CoCu3MgY in R3m
functional: DFT-LDA
remark: doubtful: it includes the strain energy of another functional's geometry
energy of mixing from MgYCu4 and MgYCo4 in the F-43m structure: 14.34 meV/atom

MgYCo3Cu in R3m
functional: DFT-LDA
remark: doubtful: it includes the strain energy of another functional's geometry
energy of mixing from MgYCu4 and MgYCo4 in the F-43m structure: 17.82 meV/atom